| formula | case | method | remark | Ti 2p3/2 binding energy shift relative to the substrate peak [eV] | ΔBE_initial(Ti 2p3/2) vs. substrate peak [eV] | Ti 2p3/2 XPS shift due to final-state effects, measured from the substrate's own peak [eV] |
|---|---|---|---|---|---|---|
| pristine C54 TiSi2(001) | surface Ti atom (bonded to 8 Si, and to C of the adsorbate; level with the adsorbate-free surface's top heavy atom) beside reacted SiMe3Cl (split into C3H9Si (on Si and Ti) and Cl (on Ti)), surface coverage 0.64 nm⁻² | r²SCAN ΔSCF on r²SCAN+rVV10 geometries | its lab check passed, but had no case like this; the thin slab distorts; the surface is metastable, as it has a lower form; other products may be lower | 0.59 | 1.00 | -0.41 |
| bare (100) face of TiN | surface Ti atom (bonded to 5 N, and to F of the adsorbate; 0.1 Å above the adsorbate-free surface's top heavy atom; one of 2 alike) beside reacted octafluorocyclobutane (split into C4F6 (on Ti) and 2 × F (on Ti)), surface coverage 0.86 nm⁻² | r²SCAN ΔSCF on r²SCAN+rVV10 geometries | its lab check passed, but had no case like this; other products may be lower | 0.83 | 0.80 | 0.03 |
| pristine (101) facet of anatase TiO2 | surface Ti atom (bonded to 5 O, and to Cl of the adsorbate; 0.7 Å below the adsorbate-free surface's top heavy atom; one of 3 alike) beside the adsorbed product of the step MoO2Cl* → MoO2* + Cl* (earlier: MoO2Cl2 dissociates at its bond to Cl), surface coverage 0.86 nm⁻² | r²SCAN ΔSCF on r²SCAN+rVV10 geometries | its lab check passed, but had no case like this; the product may have lower forms; less sure for a transition metal in a compound | 0.09 | 0.09 | 0.00 |